Calculated properties

trigonal NbSeTe in P3m1, +0.75% (0001) biaxial strain; DFT (LDA) (remark: doubtful); density of states within about 0.4 eV of the Fermi level 0.755 states/eV per atom
orthorhombic TiSiC2 in Ima2; GLLB-SC; hole mass (harmonic mean over directions) 1.478 m_e
tetragonal Ba2ScNbO6 in P4/mmm; PET-OMat-S (machine-learned potential); volume 14.5 Å³ per atom
rhombohedral FeCoSi4 in R-3m, +2.4% strain applied along the [1-100] axis; vdW-DF; density of states within about 0.2 eV of the Fermi level 0.653 states/eV per atom; energy relative to the unstrained cell 2.511 meV/atom; uniaxial stress, positive in tension 2.582 GPa
tetragonal Rb2PdCl4 (rubidium tetrachloropalladate) in P4/mmm, +2.4% (001) biaxial strain; DFT-PBE; energy relative to the unstrained cell 1.470 meV/atom; mean in-plane stress, positive in tension 0.482 GPa
trigonal In3PAsSb in P3m1; DFT-PBEsol; energy of formation -0.12 eV per atom
Ga3AlP2As2 in Cm; DFT-PBEsol; energy of formation -0.38 eV per atom
cubic CoSbS (cobalt antimony sulfide) in P213, -1.6% (001) biaxial strain; DFT-PBEsol; mean electron mass 4.62 electron masses